LDA run on Al2CuPt2 (P3m1) finished: heat of formation = -0.66 eV/atom
HSE06 run on InOSr3 (Pm-3m) finished: heat of formation = -1.31 eV/atom
r²SCAN+rVV10 run on CuNi2Al3 (P4/mmm) (remark: doubtful: it includes the strain energy of another functional's geometry) finished: heat of formation = -0.55 eV/atom
PBEsol run on NbO4Sb (I41/a) finished: heat of formation = -2.06 eV/atom
r2SCAN run on PSi2Zr6 (P-62m) finished: heat of formation = -0.94 eV/atom
HSE06 run on Nb6AlBi (Pm-3) finished: heat of formation = -0.17 eV/atom
LDA run on CoWMo6 (C2/m) (remark: not the ground state; doubtful: it includes the strain energy of another functional's geometry) finished: heat of formation = 0.12 eV/atom
PET-OMat-S+D3(BJ) (machine-learned potential) run on Al2GaInSSeTe2 (Cm) finished: heat of formation = -0.47 eV/atom
r2SCAN run on MgRhZn (Pm) finished: heat of formation = -0.42 eV/atom
rev-vdW-DF2 run on Cu2LaZn3 (P6/mmm) (remark: doubtful: it includes the strain energy of another functional's geometry) finished: heat of formation = -0.31 eV/atom
r²SCAN+rVV10 run on SnBeSe2 (P63mc) finished: heat of formation = -0.55 eV/atom
r2SCAN run on PbSTe3Zn3 (R3m) finished: heat of formation = -0.50 eV/atom
PET-MAD-S 1.6 (machine-learned potential) run on BHN2Sr2 (R-3m) finished: heat of formation = -1.08 eV/atom
TM run on Pb2HgZn3O6 (P3m1) (remark: doubtful: it includes the strain energy of another functional's geometry) finished: heat of formation = -0.97 eV/atom
PBEsol run on Cu2GaSr (C2/m) finished: heat of formation = -0.25 eV/atom
r2SCAN run on N2NbTa (P31m) finished: heat of formation = -1.35 eV/atom
r²SCAN+D4 run on Cu2GaInSe4 (I-4) finished: heat of formation = -0.45 eV/atom
PBEsol run on CdLa2Si2 (Immm) finished: heat of formation = -0.59 eV/atom
r2SCAN run on Cd3Mn2SeTe4 (I-4m2) (remark: not the ground state) finished: heat of formation = -0.62 eV/atom
r²SCAN+rVV10 run on NRuW2 (P-6m2) finished: heat of formation = -0.14 eV/atom
PET-OMat-S (machine-learned potential) run on PtAl (P4/nmm) finished: heat of formation = -0.97 eV/atom; vs expt.: PtAl (P213): formation enthalpy = -47.95 kcal/mol (298 K)
r²SCAN+rVV10 run on MgZn3TeS2Se (Amm2) finished: heat of formation = -0.92 eV/atom
LDA run on α-As2Te3 (remark: doubtful: it includes the strain energy of another functional's geometry) finished: heat of formation = 0.01 eV/atom; vs expt.: formation enthalpy = -0.0781 eV/atom (monoclinic, 298.15 K)
MS-PBEl run on Pt2CuB (Imma) (remark: doubtful: it includes the strain energy of another functional's geometry) finished: heat of formation = -0.05 eV/atom